First-principles data

At the r2SCAN level, the β-Ga₂O₃(100)/TiTe interface shows an interfacial energy σ of -3.70 J m⁻².
According to r2SCAN, the H-terminated diamond(001)/TiC interface has an interfacial energy σ of 2.19 J m⁻².
According to r2SCAN, the GaAs(110)/TaPd₃ interface has an interfacial energy σ of 0.66 J m⁻².
According to r2SCAN, the SiGe(001)/Sc interface has an interfacial energy σ of -2.59 J m⁻².
At the r2SCAN level, the c-BN(001)/ScRh₃ interface shows an interfacial energy σ of 3.49 J m⁻².
At the r2SCAN level, the F-terminated diamond(001)/Cr interface shows an interfacial energy σ of -0.57 J m⁻².
At the r2SCAN level, RhSn2 on Ge(110) shows an interfacial energy σ of 0.64 J m⁻².
According to r2SCAN, Hf2Si on Si(001), with segregated Sn has an interfacial energy σ of 1.16 J m⁻².
According to r2SCAN, the H-terminated diamond(001)/C₄₉-TiSi₂ interface has an interfacial energy σ of 1.63 J m⁻².
According to r2SCAN, the Si(110)/TiIr interface has an interfacial energy σ of 0.43 J m⁻².
According to r2SCAN, BaSi on 3C-SiC(001) has an interfacial energy σ of 1.69 J m⁻².
According to r2SCAN, the AlGaAs₂(110)/RhGe interface has an interfacial energy σ of 0.87 J m⁻².
According to r2SCAN, the AlP(001)/LaRu₂ interface has an interfacial energy σ of -0.99 J m⁻².
At the r2SCAN level, the β-Ga₂O₃(-201)/Au₃Zn interface shows an interfacial energy σ of 0.92 J m⁻².
According to r2SCAN, the AlP(001)/YAs interface has an interfacial energy σ of 0.97 J m⁻².
At the r2SCAN level, the BeTe(110)/Hf₃Si₂ interface shows an interfacial energy σ of 1.06 J m⁻².